Computed values

Q: What does PBEsol+D3 give for Ca2AgAu3Ge2S4Se4 (P2) (remark: doubtful: it includes the strain energy of another functional's geometry)?
A: The energy relative to the composition-weighted average of CaAu₂GeS₂Se₂ and CaAg₂GeS₂Se₂ in their C2 forms is 7.015 meV/atom.